r2SCAN+rVV10 run on BeAl2O4(100)–Ni(111) interface finished: spacing = 1.88 Å
r2SCAN+rVV10 run on rutile-type SiO2(110)–Zn(0001) interface finished: spacing = 2.57 Å
r2SCAN+rVV10 run on PbWO4(101)–In(101) interface finished: spacing = 2.72 Å
r2SCAN+rVV10 run on polar orthorhombic hafnia-type HfO2(100)–Au(111) interface finished: spacing = 2.32 Å